First-principles data

According to DFT (r2SCAN), polar o-Hf₀.₅Zr₀.₅O₂ with 18.8% of the cations replaced by Sm and 4.69% of the O sites left vacant as compensation (σ = 0, Hf₁₃Zr₁₃Sm₆O₆₁ SQS (one configuration), monodomain, direction 1 = longest axis, direction 3 = +P defined from the fluorite structure) (remark: not checked against measurements; the polar phase is strongly distorted; a more distorted form of the stress-free polar phase is lower) has an elastic constant C44 of 62 GPa, an elastic constant C55 of 62 GPa and an elastic constant C66 of 76 GPa. At the scalar-relativistic r2SCAN level, an isolated pair of neutral Se and Hg atoms (lowest electronic state found, relative to the separate atoms) (remark: not checked against measurements) shows an interaction energy (2.4 Å apart) of -0.364 eV. According to rev-vdW-DF2//r2SCAN+rVV10, the reaction O-[C3H9Si]* + Hf(NEtMe)4 → O-Hf(NEtMe)3* + [C3H9Si]NEtMe (Hf(NEtMe)4 = tetrakis(ethylmethylamido)hafnium) at a full inhibitor layer of (dimethylamino)trimethylsilane (bound by SiMe3(NMe2) + H* → SiC3H9* + C2H7N; 2.5 per nm²), less one molecule per cell, on OH-terminated amorphous HfO₂ (6.7 OH nm⁻²) (cell footprint 1.19 nm²) (remark: not checked against measurements; one patch of a glass that a learned potential made; other bonds change too) has a transition-state energy (relative to the separated reactants) of 0.35 eV, a reaction energy (from the separated reactants to the adsorbed products) of -1.17 eV and a reaction energy (from the separated reactants to the separated products) of -0.67 eV. At the PBEsol (partly with r2SCAN force constants) + T-matrix and Boltzmann transport level, As on the Zn site (AsZn) in B4 ZnO ([defect] = 1×10²⁰ cm⁻³, q = +3, ignoring scattering from mobile carriers) (remark: the same calculation in r2SCAN missed its lab check on dopants that give free carriers; the defect's scattering is probably a little low) shows a mean phonon-defect scattering rate from the force-constant change alone (1.5 THz) of 4.7 ns⁻¹, a mean phonon-defect scattering rate from the force-constant change alone (2 THz) of 31 ns⁻¹, a mean phonon-defect scattering rate from the force-constant change alone (3 THz) of 120 ns⁻¹ and a mean phonon-defect scattering rate from the force-constant change alone (4 THz) of 94 ns⁻¹. At the binary-encounter-Bethe (BEB) theory on Hartree-Fock orbitals with an ωB97M-V threshold level, gaseous ZrCpF3 (name: (cyclopentadienyl)trifluorozirconium) (remark: not checked against measurements; Hartree-Fock's electronic state may differ from DFT's) shows a peak total electron-impact ionization cross section of 15.6 Å² and an electron energy at the peak of the ionization cross section of 92 eV. According to DFT (r2SCAN), the Na–Pt complex (Naᵢ–Pt_{Si}) in c-Si (μ_tot(q = +1) = 0 μB, μ_tot(q = 0) = 1 μB) (remark: the spin is unsure; this method missed its lab check) has a transition level above valence band (+1/0) of 0.35 eV and a transition level below conduction band (+1/0) of 0.42 eV. At the ωB97M-V/C-PCM//B3LYP-D4 level, the Si–Si cleavage step involving two HF molecules in aqueous silicon etching (cluster model SiH(SiH₃)₂-SiH₃) (reactants plus 3 explicit H2O, preformed etchant complex conc. 1 M, associative mechanism) (remark: this method missed its lab check; the change with temperature is unreliable) shows a log10 of the Eyring rate per bond in s⁻¹ (80 °C, 1 mol/L of preassociated etchant) of -10.4. According to PBE0-D3(BJ) on r2SCAN+rVV10 geometries, the reaction Si-C + NH3 → Si-NH2 + H-C of one molecule with one Si-C bond in amorphous SiBCN (hydrogen content 8 at.%, cell composition Si₂₈B₂₄N₅₄C₈H₁₀) (one representative site, d(Si–C) = 1.81 Å, attacked Si bound to 2 N + 2 C, leaving C to 2 B + 2 Si, ∠Si–C–X = 81°, 104°, 132°) (remark: the glass is a bond-switching model; this glass's gap and easiest reactions may be those of defects) has a theoretical gap of the cell at Γ (before the molecule comes) of 4.30 eV and a theoretical gap of the cell at Γ (with the molecule beside it, before it reacts) of 4.28 eV. At the harmonic transition-state theory on optB88-vdW//rev-vdW-DF2 level, the reaction MoOI4* → MoOI3* + I* on Mo(321) (remark: the same calculation in rev-vdW-DF2 missed its lab check on barriers) shows a log10 of the forward rate constant in s⁻¹ (200 °C) of 8.2, a log10 of the forward rate constant in s⁻¹ (300 °C) of 8.9, a log10 of the forward rate constant in s⁻¹ (400 °C) of 9.4 and a log10 of the reaction probability per collision from the gas (300 °C) of 0.0. According to LAK on r2SCAN geometries, an O atom (bonded to 2 In and 2 Zn at 1.99 to 2.12 Å) in a-InGaZnO₄ obtained at a quenching rate of 270 K ps⁻¹ (pristine, quenched model 6) (remark: such values missed their lab check; a learned potential made the glass; the sign means little, as η is near 1) has a quadrupole coupling C_Q of ¹⁷O of -2.47 MHz. At the scalar-relativistic MP2 level, the Li–Mn pair (neutral atoms, isolated) (pair energy minus the sum of the isolated-atom energies, lowest state found) (remark: not checked against measurements; less sure, as one determinant describes the pair poorly) shows an interaction energy (1.3 Å apart) of 6.126 eV, an interaction energy (1.4 Å apart) of 5.803 eV, an interaction energy (1.5 Å apart) of 4.548 eV and an interaction energy (1.6 Å apart) of 3.527 eV. According to r2SCAN+rVV10, B3 (zinc blende) Zn₀.₆₇Mg₀.₃₃O containing 4.17 at.% substitutional Na (cation-site basis) and 2.08% compensating V_O (O-site basis) (cell and ions relaxed to zero stress, single Zn₃₀Mg₁₆Na₂O₄₇ SQS cell) has a mean Bader charge of Zn of 1.25 e, a mean Bader charge of Mg of 1.73 e, a mean Bader charge of Na of 0.85 e and a mean Bader charge of O of -1.43 e. According to ωB97X-D3(BJ), the transition state for Si(CH₃)₃(OCH₃) + Si(NH₂)(OSiH₃)₃ → Si(CH₃)₃(NHSi(OSiH₃)₃) + CH₃OH in the gas phase (singlet path; second reactant: a molecular model of an amino group on oxide; surface modeled: silicon oxynitride) has a H-O distance (forming bond) of 2.04 Å and a H-O Mayer bond order (forming bond) of 0.05. At the RPBE//r2SCAN+rVV10 level, the etch step *W + *OH + HF(g) → *W-F + H2O(g) (HF turning OH into H2O; once the site has reacted with 1 HF) on W(110), with half a layer of O in threefold hollows (2×1) (simulation cell with a 1.13 nm² cross-section parallel to the surface) (remark: not checked against measurements) shows an activation barrier (from the adsorbed state) of 0.52 eV, a transition-state energy (relative to the separated reactants) of 0.26 eV and a reverse barrier (from the adsorbed products) of 0.45 eV. At the PBEsol on r2SCAN geometries level, the recoil ejection of F from the surface of fluorinated monoclinic ZrO2(001), with 7.5 bridging F per nm² (fluorine at the very top of the slab, attached through 2 F–Zr bonds, recoiling perpendicularly outward, 0 K, 1.07 nm² cell) (remark: not checked against measurements) shows a frozen-atom removal energy (to take neutral F far away with every atom frozen) of 7.30 eV. At the r2SCAN on r2SCAN+rVV10 geometries level, a surface Ru atom (bonded to H and 9 Ru; level with the adsorbate-free surface's top heavy atom; one of 2 alike) beside reacted SiHMe3 (split into C3H9Si (on Ru) and H (on Ru)) on pristine Ru(0001) (areal coverage of 0.99 per square nanometer) (remark: other products may be lower) shows a Bader charge of Ru (ground state) of 0.01 e and a Bader charge of Ru (with the core hole, counting its charge) of -0.27 e. According to scalar-relativistic r2SCAN, an isolated pair of neutral Ar and Br atoms (lowest electronic state found, spin-unrestricted) has an expectation value of S² (0.2 Å apart) of 0.75, an expectation value of S² (0.25 Å apart) of 0.75, an expectation value of S² (0.3 Å apart) of 0.75, an expectation value of S² (0.35 Å apart) of 0.75, an expectation value of S² (0.4 Å apart) of 0.75 and an expectation value of S² (0.45 Å apart) of 0.75. According to rev-vdW-DF2, CH3CH2CH2CH adsorbed on Al-terminated RuAl(100) has a net Bader charge on the adsorbate of -1.41 e, a work function change on adsorption (one adsorbate per 1.07 nm²) of 0.35 eV and a highest harmonic wavenumber of the adsorbate of 3001 cm-1. At the HSE06 on r2SCAN geometries level, an O atom (bonded to 2 In and 1 Zn; to 3 In and 1 Zn without the defect; 2.83 Å from the defect) at interstitial H (charge +1; as a hydroxyl; nearest metals Zn at 2.4 Å, In at 2.7 Å, In at 2.7 Å, In at 2.7 Å and Ga at 3.4 Å) in a-In–Ga–Zn–O with cation ratio In:Ga:Zn = 3:1:2 (remark: such values missed their lab check; a learned potential made the glass) shows a quadrupole coupling C_Q of ¹⁷O of 4.81 MHz. At the rev-vdW-DF2 level, 2L MoSe₂ (R-type, AbA BcB → AbA CaC sliding) (2 GPa out-of-plane compression, bottom-to-top site notation, anions capitalized) (remark: not checked against measurements; sensitive to the choice of valence shells) shows an energy of a shear domain wall (Frenkel-Kontorova model) of 1.220 eV/nm, an energy of a tensile domain wall (Frenkel-Kontorova model) of 1.950 eV/nm and a width of a tensile domain wall (Frenkel-Kontorova model) of 4.46 nm. At the DFT-PBEsol level, B2 ScAg (space group Pm-3m) (remark: not checked against measurements) shows a ballistic conductance per area (across the (001) plane) of 0.673 ×10¹⁵ S/m², a ballistic conductance per area (across the (110) plane) of 0.746 ×10¹⁵ S/m², a ballistic conductance per area (across the (111) plane) of 0.776 ×10¹⁵ S/m² and a ballistic conductance per area (mean over all planes) of 0.742 ×10¹⁵ S/m². According to r2SCAN+rVV10, MoOF4 adsorbed on a full inhibitor layer of acetic acid (bound by AcOH + NH2* → C2H3O2* + NH3; 4.3 per nm²) on amorphous Si₃N₄ film surface with NH₂ and NH site densities of 4.3 and 4.3 nm⁻², respectively (cell footprint 1.16 nm²) (remark: one patch of a glass that a learned potential made; the slab has a lower form) has a shortest distance from the molecule's F to the surface's H of 2.09 Å, a shortest distance from the molecule's Mo to an inhibitor's O of 2.30 Å, a height of the precursor's Mo above the undisturbed layer's top heavy atom of 0.3 Å and a net Bader charge of the adsorbed molecule of -0.10 e. At the scalar-relativistic MP2 level, the Si–Ir pair (neutral atoms, isolated) (vs. Ecm, classical scattering on the repulsive part of V(r), lowest state found) (remark: not checked against measurements) shows a momentum-transfer cross section (at 100 eV) of 3.86 Å², a momentum-transfer cross section (at 300 eV) of 2.45 Å² and a momentum-transfer cross section (at 1000 eV) of 1.29 Å². At the HSE06 (partly with r2SCAN force constants) + T-matrix and Boltzmann transport level, Y on the In site (YIn) in zinc-blende InP (neutral defects at 1e20 cm⁻³) (remark: the same calculation in r2SCAN missed its lab check) shows a mean phonon-defect scattering rate from the force-constant change alone (0.5 THz) of 0.092 ns⁻¹, a mean phonon-defect scattering rate from the force-constant change alone (1 THz) of 2.3 ns⁻¹, a mean phonon-defect scattering rate from the force-constant change alone (1.5 THz) of 34 ns⁻¹, a mean phonon-defect scattering rate from the force-constant change alone (2 THz) of 49 ns⁻¹ and a mean phonon-defect scattering rate from the force-constant change alone (3 THz) of 16 ns⁻¹. According to TASK on r2SCAN geometries, bulk ZnO (P63mc) in which hydrogen occupies 6.25% of the oxygen positions (impurity density 2.6×10²¹ cm⁻³) (periodically repeated neutral impurity with 3m point symmetry, at the pure host's r2SCAN lattice constants, SOC not included) (remark: not checked against measurements; another form is close in energy, and other methods may prefer it) has a shift of the valence band edge on doping (aligned at the host's cores) of -0.044 eV, a spectral weight kept by the valence band edge of 78 %, a share of the valence band edge on H of 0.0 %, a shift of the conduction band edge on doping (aligned at the host's cores) of 0.272 eV, a spectral weight kept by the conduction band edge of 92 % and a share of the conduction band edge on H of 4.1 %. According to r2SCAN-D4/SMD//B3LYP-D4, the aqueous oxidation of the Ge-Si bond of Ge(SiH3)(OH)2-SiH3 (a cluster model of SiGe) by ClO⁻ (3 further explicit waters, etchant at 1 mol/L, multistep oxidation) (remark: this method missed its lab check; the change with temperature is unreliable; ωB97M-V's barriers for Ge and SiGe are far above those from measured etch rates) has a log10 of the Eyring rate per bond in s⁻¹ (80 °C, 1 mol/L of etchant) of 6.2. According to DD-PBE0 on HSE06 geometries, a vacant Ge site (VGe) in zinc-blende SiGe (space group F-43m) (an ordered alloy, charge -2, spin 1, about D2d symmetry, nucleus: Si with 4 Ge at 2.40 to 2.41 Å, 4.19 Å from the atom with the most spin, mean of 8 alike) (remark: a lower, rearranged state exists; the state is in doubt; the isotropic part lacks core polarization) has an isotropic ²⁹Si hyperfine coupling a of -5.75 MHz and an axial ²⁹Si hyperfine coupling b (A∥ = a + 2b) of -1.19 MHz. According to LC-ωPBE-D3(BJ)/SMD//B3LYP-D4, the breaking of the Si-O bond in a cluster model of SiO₂, Si(OH)₂F-OSi(OH)₃, on reaction with NH₃ in the aqueous phase (microsolvated by 3 extra waters, 1 mol/L etchant, associative route) (remark: this method missed its lab check) has a Gibbs energy of the reactant complex relative to the separated reactants (25 °C) of 5.0 kJ/mol, a Gibbs energy of the first transition state relative to the separated reactants (Si-N forms, 25 °C) of 37.2 kJ/mol, a Gibbs energy of the first intermediate relative to the separated reactants (adduct, 25 °C) of 14.0 kJ/mol, a Gibbs energy of the second transition state relative to the separated reactants (Si-O forms, 25 °C) of 58.4 kJ/mol, a Gibbs energy of the second intermediate relative to the separated reactants (adduct, 25 °C) of 47.4 kJ/mol and a Gibbs energy of the third transition state relative to the separated reactants (3 H transfers, 25 °C) of 79.8 kJ/mol. According to r2SCAN on HSE06 geometries, the O–Al complex (Oᵢ–Al_{Ga}) in β-Ga₂O₃ (charge +1, spin 1/2, on the Ga site with 6 O at a mean 2.00 Å, about C1 symmetry, nucleus: Al with 6 O at 1.84 to 1.98 Å, part of the defect, 1.91 Å from the atom with the most spin) has a quadrupole coupling eQVzz/h of ²⁷Al of -2.47 MHz and a net spin on the atom (in its Voronoi cell) of -0.001 electrons. According to DD-PBE0 on HSE06 geometries, N on O's site next to interstitial F in α-quartz SiO2 (space group P3221) (charge -1, spin 1/2, about C1 symmetry, nucleus: O with 2 Si at 1.61 Å, 3.35 Å from the atom with the most spin) has an isotropic ¹⁷O hyperfine coupling a of -2.26 MHz, an axial ¹⁷O hyperfine coupling b (A∥ = a + 2b) of -0.71 MHz, a quadrupole coupling eQVzz/h of ¹⁷O of -5.67 MHz and a net spin on the atom (in its Voronoi cell) of 0.005 electrons. At the HSE06 + Boltzmann transport with a constant mean free path level, SrTl (space group Pm-3m) (cell and coordinates from the r²SCAN meta-GGA) (remark: not checked against measurements) shows a transverse orbital magnetoresistance Δρ/ρ (averaged over three axes, with field times mean free path at 100 T nm) of 1.4 %, a transverse orbital magnetoresistance Δρ/ρ (averaged over three axes, with field times mean free path at 1000 T nm) of 29 %, a longitudinal orbital magnetoresistance Δρ/ρ (averaged over three axes, with field times mean free path at 100 T nm) of 0.47 % and a longitudinal orbital magnetoresistance Δρ/ρ (averaged over three axes, with field times mean free path at 1000 T nm) of 5.0 %. At the ωB97X-D3(BJ) level, gaseous Si(NMe2)2(OiPr)⁺ (singlet, cation of: bis(dimethylamido)(isopropoxo)silicon) shows a zero-point energy of 7.327 eV.